Calculated properties

| Compound | Space group | Theory | Result |
|---|---|---|---|
| Hf2O(AsO4)2 | C2/m, no. 12 | r2SCAN shifted to the HSE06 gap | onset of direct absorption at 1 per μm 6.90 eV; theoretical onset above band gap 0.60 eV; onset of direct absorption at 10 per μm 7.17 eV; direct absorption at 589 nm 0.00 per μm; efficiency of an ideal solar cell 0.5 μm thick by direct absorption 0.0 % |
| V4Mn5Ga | P4/mmm, no. 123 | DFT (r2SCAN) | mean Bader charge (V) 0.57 e; mean Bader charge (Mn) -0.36 e; mean Bader charge (Ga) -0.46 e |